Crystal, Case, Functional, Remark, C_Q (e²qQ/h) of ¹⁷O [MHz], EFG asymmetry parameter η
"InGaZnO4 (amorphous, quench rate = 270 K/ps)", "O atom (bonded to 3 In and 1 Ga; 3.22 Å from the defect) at interstitial H (charge +1; as a hydroxyl; nearest metals In at 2.7 Å, Zn at 2.8 Å, In at 2.8 Å, In at 3.1 Å and In at 3.1 Å)", r²SCAN, such values missed their lab check; a learned potential made the glass; includes a lasting rearrangement of the glass, -3.31, 0.24